First-principles data

| formula | case | method | remark | initial-state part of the S 2p shift (relative to the mean line inside the monolayer MoS2 without the defect) [eV] | final-state (screening) part of the S 2p shift (relative to the mean line inside the monolayer MoS2 without the defect) [eV] |
|---|---|---|---|---|---|
| amorphous SiO2 on monolayer MoS2 | S atom (bonded to 3 Mo at 2.35 to 2.36 Å; 1.0 Å from the defect's centre; 1.8 Å into the monolayer MoS2 from the interface) at an S vacancy (charge +1; spin moment 1 μB; 1.5 Å into the monolayer MoS2 from the interface) in a stack | PBEsol ΔSCF on HSE06+D3(BJ) geometries | atoms' shifts narrowly missed their lab check; one small model of the interface; includes a wider rearrangement of the stack; atoms move off their sites | 0.29 | -0.16 |